DFT results

[PBE+U] Li2CoC2O6 [Fdd2]: E_form = -1.98 eV per atom
[DFT-PBEsol] Hf3Si3N8 [R3] (remark: doubtful: it includes the strain energy of another functional's geometry): E_form = -1.46 eV per atom
[PET-MAD-S 1.6 (machine-learned potential)] Li2SrTa2Te7 [No. 139]: E_form = -0.57 eV per atom
[DFT-PBEsol] KAlZr2O6 [No. 38]: E_form = -2.86 eV per atom